DFT results

| compound | system | theory | remark | result |
|---|---|---|---|---|
| bare W(110) | tetrakis(dimethylamido)hafnium adsorbed on a full inhibitor layer of ethanol (bound by EtOH → C2H5O* + ½ H2; 6.7 per nm²), less one molecule per cell,, 1.48 nm² cell | transition-state theory on optB88-vdW//r2SCAN+rVV10 | not checked against measurements; its electronic state is in doubt; the reference layer relaxed to a lower form; with estimated vibrations | decadic logarithm of the molecular desorption rate constant in s⁻¹ at 150 °C 10.4; decadic logarithm of the molecular desorption rate constant in s⁻¹ at 250 °C 12.1 |
| Cu(111) (clean surface) | Hf(NO3)4 adsorbed on a full inhibitor layer of aniline (bound by aniline → C6H6N* + ½ H2; 5.4 per nm²), 1.48 nm² cell | transition-state theory on optB88-vdW//r2SCAN+rVV10 | not checked against measurements; with estimated vibrations | decadic logarithm of the molecular desorption rate constant in s⁻¹ at 150 °C 11.0; decadic logarithm of the molecular desorption rate constant in s⁻¹ at 250 °C 12.3 |
| amorphous SiO2 with 4.1 OH per nm² | tetrakis(dimethylamido)titanium adsorbed on a full inhibitor layer of bis(dimethylamino)dimethylsilane (bound by SiMe2(NMe2)2 + H* → SiC4H12N* + C2H7N; 2.1 per nm²), 1.45 nm² cell | transition-state theory on rev-vdW-DF2//r2SCAN+rVV10 | not checked against measurements; one patch of a glass that a learned potential made; the slab has a lower form; with estimated vibrations | decadic logarithm of the molecular desorption rate constant in s⁻¹ at 150 °C 12.6 |
| amorphous Si3N4 with surface densities of 4.3 NH2 and 4.3 NH per nm² | tetrakis(dimethylamido)hafnium adsorbed on a full inhibitor layer of acetylacetone (enol) (bound by Hacac + NH2* → C5H7O2* + NH3; 3.4 per nm²), less one molecule per cell,, 1.16 nm² cell | transition-state theory on optB88-vdW//r2SCAN+rVV10 | not checked against measurements; one patch of a glass that a learned potential made; the slab has a lower form; with estimated vibrations | decadic logarithm of the molecular desorption rate constant in s⁻¹ at 150 °C 9.7; decadic logarithm of the molecular desorption rate constant in s⁻¹ at 250 °C 12.4 |
| amorphous Al2O3 film surface with an areal OH density of 7.2/nm² | MoO2Cl2 adsorbed on a full inhibitor layer of aniline (bound by aniline + OH* → C6H6N* + H2O; 4.5 per nm²), less one molecule per cell,, 1.11 nm² cell | transition-state theory on optB88-vdW//r2SCAN+rVV10 | not checked against measurements; one patch of a glass that a learned potential made; the slab has a lower form; with estimated vibrations | decadic logarithm of the molecular desorption rate constant in s⁻¹ at 250 °C 11.7 |
| Ru(0001) (clean surface) | dicarbonyl(cyclopentadienyl)(ethyl)ruthenium adsorbed on a full inhibitor layer of acetic acid (bound by AcOH → C2H3O2* + ½ H2; 7.6 per nm²), 1.57 nm² cell | transition-state theory on optB88-vdW//r2SCAN+rVV10 | not checked against measurements; with estimated vibrations | decadic logarithm of the molecular desorption rate constant in s⁻¹ at 150 °C 12.1 |
| bare TiN(100) surface | tetrakis(dimethylamido)hafnium adsorbed on a full inhibitor layer of ethanol (bound by EtOH → C2H5O* + ½ H2; 6.7 per nm²), 1.78 nm² cell | transition-state theory on optB88-vdW//r2SCAN+rVV10 | not checked against measurements; with estimated vibrations | decadic logarithm of the molecular desorption rate constant in s⁻¹ at 150 °C 11.4; decadic logarithm of the molecular desorption rate constant in s⁻¹ at 250 °C 12.9 |
| amorphous HfO2 film surface with an areal OH density of 6.7/nm² | (cyclopentadienyl)tris(dimethylamido)hafnium adsorbed on a full inhibitor layer of 1,3-dimethylimidazol-2-ylidene (bound by IMe + H* → C5H9N2*; 0.8 per nm²), 1.19 nm² cell | transition-state theory on rev-vdW-DF2//r2SCAN+rVV10 | not checked against measurements; it binds more strongly between the inhibitors; one patch of a glass that a learned potential made; with estimated vibrations | decadic logarithm of the molecular desorption rate constant in s⁻¹ at 150 °C 12.4 |
| Si(100) (2×1) reconstructed surface with every dimer atom capped by one H | Si3H8 adsorbed, 1.18 nm² cell | transition-state theory on ωB97M-V//r2SCAN+rVV10 | not checked against measurements | decadic logarithm of the molecular desorption rate constant in s⁻¹ at 150 °C 10.9; decadic logarithm of the molecular desorption rate constant in s⁻¹ at 250 °C 12.0; decadic logarithm of the molecular desorption rate constant in s⁻¹ at 350 °C 12.8 |
| Co native oxide surface model: wurtzite CoO(0001), 5.7 OH/nm², all bridging | tetrakis(dimethylamido)hafnium adsorbed on a full inhibitor layer of acetic acid (bound by AcOH + OH* → C2H3O2* + H2O; 5.7 per nm²), less one molecule per cell,, 1.40 nm² cell | transition-state theory on rev-vdW-DF2//r2SCAN+rVV10 | not checked against measurements; this method nearly closes the oxide's gap; with estimated vibrations | decadic logarithm of the molecular desorption rate constant in s⁻¹ at 150 °C 12.1 |
| amorphous TiO2 film surface with an areal OH density of 4.1/nm² | tetrakis(dimethylamido)hafnium adsorbed on a full inhibitor layer of butylphosphonic acid (bound by BuPO3H2 + OH* → PC4H10O3* + H2O; 3.4 per nm²), less one molecule per cell,, 1.46 nm² cell | transition-state theory on optB88-vdW//r2SCAN+rVV10 | not checked against measurements; a better pose may have been missed; one patch of a glass that a learned potential made; the adsorbed precursor has a lower state, perhaps behind a barrier; the reference layer relaxed to a lower form; with estimated vibrations | decadic logarithm of the molecular desorption rate constant in s⁻¹ at 150 °C 11.7 |
| Mo(110) (clean surface) | bis(ethylbenzene)molybdenum adsorbed on a full inhibitor layer of ethanol (bound by EtOH → C2H5O* + ½ H2; 5.9 per nm²), less one molecule per cell,, 1.54 nm² cell | transition-state theory on rev-vdW-DF2//r2SCAN+rVV10 | not checked against measurements; the reference layer relaxed to a lower form; with estimated vibrations | decadic logarithm of the molecular desorption rate constant in s⁻¹ at 150 °C 12.2 |